Simulation summary

With HSE06 hybrid DFT, we obtain for the N_O centre near the interface of Al2O3-capped Al0.25Ga0.75N(0001) (1.0 Å into amorphous Al2O3 from interface 1, Ga face (0001) of Al0.25Ga0.75N against Al2O3, site bonded to 2 Al + 1 Ga) (remark: one site in one model; a metastable level; includes a wider rearrangement of the stack; not converged with the cell's size; this method missed its lab check; includes rebonding) an ε_vert(+2→+1) − E_VBM(Al0.25Ga0.75N) of 3.79 eV, a Franck-Condon shift in the final state of the +2 → +1 charge transition of 2.29 eV, an ε_vert(+1→+2) − E_VBM(Al0.25Ga0.75N) of -0.17 eV, a Franck-Condon shift in the final state of the +1 → +2 charge transition of 1.67 eV and a ΔQ = (Σ m_i ΔR_i²)^½ between charge states +2 and +1 of 9.3 amu^½ Å.
With HSE06 hybrid DFT, we obtain for V_Ga near the SiO2/Al0.25Ga0.75N interface on the polar faces of Al0.25Ga0.75N (0.8 Å into the Al0.25Ga0.75N from interface 1, the metal face, (0001), of Al0.25Ga0.75N against SiO2, at a site bonded to 3 N + 1 O) (remark: one site in one model; a metastable level; includes a wider rearrangement of the stack; not converged with the cell's size; this method missed its lab check) an ε_vert(0→-1) − E_VBM(Al0.25Ga0.75N) of 3.00 eV, a Franck-Condon shift in the final state of the 0 → -1 charge transition of 0.86 eV, an ε_vert(-1→0) − E_VBM(Al0.25Ga0.75N) of 1.33 eV, a Franck-Condon shift in the final state of the -1 → 0 charge transition of 0.81 eV and a ΔQ = (Σ m_i ΔR_i²)^½ between charge states 0 and -1 of 2.3 amu^½ Å.